Simulation summary

| formula | case | functional | remark | core-level Ge 3d5/2 binding energy (from the vacuum level of the adsorbate-free surface, calibrated to one measured line) [eV] | core-level Ge 3d5/2 binding-energy shift (relative to the substrate's own line) [eV] | initial-state part of the Ge 3d5/2 shift (relative to the substrate's own line) [eV] | final-state (screening) part of the Ge 3d5/2 shift (relative to the substrate's own line) [eV] |
|---|---|---|---|---|---|---|---|
| hydrogen-passivated Ge(111) surface with one H per outermost Ge atom | surface Ge atom (bonded to 3 Ge, and to Mo of the adsorbate; level with the adsorbate-free surface's top heavy atom) beside the adsorbed product of the step Ge-H* + MoO2Cl2 → Ge-MoO2Cl* + HCl, adsorbate coverage of 0.80 per nm² | r2SCAN ΔSCF on r2SCAN+rVV10 geometries | its lab check passed, but had no case like this; a 3p hole stands in for the 3d one; the product may have lower forms | 33.75 | -0.01 | -0.06 | 0.05 |
| Si0.5Ge0.5(100), with OH on each dimer's Si and H on its Ge, on alternate sides of the row | surface Ge atom (bonded to H and 2 Si, and to C of the adsorbate; 1.4 Å below the adsorbate-free surface's top heavy atom) beside reacted C2H4 (inserted into a surface Ge-Si bond), coverage 0.82 per nm² | r2SCAN ΔSCF on r2SCAN+rVV10 geometries | one random arrangement of the alloy; a 3p hole stands in for the 3d one; other products may be lower | 33.74 | 0.42 | 0.01 | 0.41 |